Task: estimate the r2SCAN meta-GGA result for an O atom (bonded to 3 In and 1 Ga; 3.30 Å from the defect) at interstitial H (charge -1; as a hydroxyl; nearest metals Ga at 2.4 Å, In at 2.4 Å, Zn at 2.4 Å, In at 2.7 Å and Ga at 3.4 Å) in amorphous InGaZnO4 quenched at 3 K/ps (remark: such values missed their lab check; a learned potential made the glass; metals trap two of the electrons, and in HSE06 such forms are almost never as stable as charge +1; includes a lasting rearrangement of the glass).
Answer: ¹⁷O quadrupole coupling C_Q (eQV_zz/h) 3.50 MHz and quadrupole asymmetry parameter η 0.83